First-principles data

| Compound | Space group | Case | Method | Calculated band gap [eV] |
|---|---|---|---|---|
| SnGe2Se3 | Cm | +1.5% shear strain between [001] and [010] | HSEsol | 0.33 |
| In2SeS | P-6m2 | - | HSE06@PBE | 1.07 |